formula; method; work of separation [J/m²]; shortest distance across [Å]; interface dipole [eV]
P-4m2 AlInP2(100) [zincblende (110)] on P63/mmc MoSe2(0001), fit 2; r²SCAN+rVV10; 0.268; 3.32; 0.0361
gallium arsenide (110) (F-43m) covered by potassium lutetium sulfide (10-14) (R-3m); r²SCAN+rVV10; 0.548; 2.42; -1.29